Calculated properties

the reaction Al(CH3CH(CH2)CH3)Cl* → AlCl* + CH3CH(CH2)CH3* on Al-terminated θ-CuAl2(001) by rev-vdW-DF2 (remark: this method puts whole depositions too far uphill) → surface reaction energy ΔE, each adsorbate in its own cell 0.35 eV